Calculated properties

Formula & Symmetry & Case & Theory & Surface energy γ [J/m²] \\
\hline
In$_3$Al$_2$P$_5$ & R3m, rhombohedral & (11$\bar{2}$0) facet, 4.1 Å thin film & PBE & 0.5 \\
GaAl2NAs2 & Imm2 & (100) surface, 3.8 Å film & PET-OMAD-S (machine-learned potential) & 0.5 \\